Computed values

Within GAM, TaW5Mo [Fmm2, No. 42] is found to have a DOS near EF (about ±0.2 eV) of 0.395 states/eV per atom.

rock-salt gallium telluride [Fm-3m, No. 225] (-0.75% uniaxial strain parallel to [001]) was studied in OFR2, where its DOS near EF (about ±0.2 eV) equals 0.391 states/eV per atom, its mean Fermi velocity ⟨vF⟩ equals 11.45 10⁵ m/s, its strain energy equals 0.407 meV atom⁻¹ and its uniaxial stress (tension positive) equals -0.570 GPa.

Within WC, AgMnS2 [P63/mmc, No. 194] is found to have a DOS near EF (about ±0.2 eV) of 0.386 states/eV per atom, a spin polarisation near the Fermi level of -59.24 % and a maximum atom-resolved spin moment of 1.979 μ_B.

PtCu [Pm-3m, No. 221] was studied in r²SCAN-L, where its DOS near EF (about ±0.2 eV) equals 1.297 states/eV per atom and its mean Fermi velocity ⟨vF⟩ equals 2.856 10⁵ m/s.

Within WC, ordered Cu3Si0.5Ge0.5 [Pmm2, No. 25] is found to have a DOS near EF (about ±0.2 eV) of 0.271 states/eV per atom.

B1 cadmium selenide (-1.5% uniaxial strain parallel to [001]) was studied in OFR2, where its DOS near EF (about ±0.2 eV) equals 0.250 states/eV per atom, its mean Fermi velocity ⟨vF⟩ equals 3.583 10⁵ m/s, its strain energy equals 1.958 meV atom⁻¹ and its uniaxial stress (tension positive) equals -1.717 GPa.

Within DFT-HSE06, Y2MnIr4As3 [P-4m2, No. 115] (remark: not the ground state) is found to have a DOS near EF (about ±0.2 eV) of 0.329 states/eV per atom, a spin polarisation near the Fermi level of -27.11 % and a maximum atom-resolved spin moment of 3.758 μ_B.

Within DFT-PBEsol, trimanganese silicide [Pm-3n, No. 223] (at 2 GPa) is found to have a DOS near EF (about ±0.2 eV) of 1.390 states/eV per atom, a spin polarisation near the Fermi level of 34.89 % and a maximum atom-resolved spin moment of 0.522 μ_B. Experimentally, Mn3Si (Heusler type, Fm-3m) at ambient pressure has an ordered moment of 2 μB (for Mn, Mn I site, approximate).

B2 IrAl [Pm-3m, No. 221] (+1% uniaxial strain parallel to [110]) was studied in DFT-PBEsol (remark: doubtful), where its DOS near EF (about ±0.2 eV) equals 0.331 states/eV per atom and its mean Fermi velocity ⟨vF⟩ equals 4.022 10⁵ m/s.

delta-AuSn [P63/mmc, No. 194] (-1% isotropic strain within the (0001) plane) was studied in DFT-r2SCAN, where its DOS near EF (about ±0.2 eV) equals 0.319 states/eV per atom, its mean Fermi velocity ⟨vF⟩ equals 11.97 10⁵ m/s, its strain energy equals 2.367 meV atom⁻¹ and its ⟨σ∥⟩ (tension positive) equals -1.616 GPa.

Cs4RbKAs2 [P-6m2, No. 187] was studied in vdW-DF3-opt2, where its DOS near EF (about ±0.2 eV) equals 0.529 states/eV per atom.

Within DFT-PBEsol, Sc5Sb4Se [I4/m] (-0.75% uniaxial strain along [100]) is found to have a DOS near EF (about ±0.2 eV) of 0.278 states/eV per atom, a strain energy of 0.564 meV atom⁻¹ and a uniaxial stress (tension positive) of -0.978 GPa.

Within DFT-r2SCAN, Ba2Cu2PBiO [Cm, No. 8] is found to have a DOS near EF (about ±0.2 eV) of 0.590 states/eV per atom.

Within SOGGA, Co2Ti3Al3 [P4/mmm, No. 123] is found to have a DOS near EF (about ±0.2 eV) of 0.713 states/eV per atom.

W2S3 [P21/m, No. 11] (+1% isotropic strain within the (001) plane) was studied in rSCAN, where its DOS near EF (about ±0.2 eV) equals 0.288 states/eV per atom.

AuCu2Ag [P4/mmm] was studied in DFT-r2SCAN, where its DOS near EF (about ±0.2 eV) equals 0.254 states/eV per atom, its mean Fermi velocity ⟨vF⟩ equals 9.320 10⁵ m/s, its shear modulus (VRH average) equals 38.09 GPa, its Hill-averaged Young's modulus equals 105.0 GPa, its C11 equals 190.1 GPa and its C12 equals 111.1 GPa.